Calculations on a sheet of InAsSTe2 with DFT-PBE yield a DOS within ~0.2 eV of E_F of 0.148 states/eV per atom.
With DFT-PBE, we obtain for In2TeS (R-3m) a DOS within ~0.2 eV of E_F of 0.524 states/eV per atom and a ⟨v_F⟩ of 6.775 10⁵ m/s.
With DFT-PBEsol, we obtain for Zn2C (Pnnm) a DOS within ~0.2 eV of E_F of 0.102 states/eV per atom.
With DFT (LDA), we obtain for rock-salt TiC (Fm-3m) a DOS within ~0.2 eV of E_F of 0.149 states/eV per atom.